PET-MAD-S 1.6 (machine-learned potential) predicts that Ti$_{2}$Pd$_{2}$In (space group P4/mbm) has a lowest zone-centre optic mode frequency (negative when imaginary) of 71.09 cm^-1.
HSE06 predicts that a (11-20) slab of LiNbO$_{2}$ (lithium niobite) (space group R3m) (t$_{film}$ = 5.8 Å) has an E$_{surf}$ of 2.3 J/m2.
r2SCAN predicts that GaAl$_{4}$P$_{4}$Sb (space group C2) has an orientationally averaged effective hole mass (harmonic average) of 0.382 mₑ.
PBEsol gives a (0001) slab of NbGe$_{2}$ (niobium digermanide) (space group P6$_{4}$22) (t$_{film}$ = 6.8 Å) a density of states within about 0.2 eV of the Fermi energy of 1.040 states/eV per atom.
r2SCAN+SOC gives a PtTl2Cl4Br2(101) slab (space group I4/mmm) (17.1 Å film) (remark: doubtful: it includes the strain energy of another functional's geometry) an E$_{surf}$ of 0.1 J/m2.
r2SCAN gives the (11-20) surface of PrAlH6 (space group R-3m) (12.6 Å film) a largest atomic spin magnetic moment of 1.844 Bohr magnetons.
WC predicts that TiMoC$_{2}$ (space group R3m) has a density of states within about 0.4 eV of the Fermi energy of 0.104 states/eV per atom.
r2SCAN predicts that a B-on-N substitution in anti-NiAs-type niobium mononitride (site fraction 1/18) has a unit-cell edge length a of 2.987 Å, a c lattice constant of 5.553 Å, a mean distance between the dopant and its 6 nearest neighbours of 2.218 Å and a ΔV$_{atom}$/V$_{atom}$ of 0.650 %.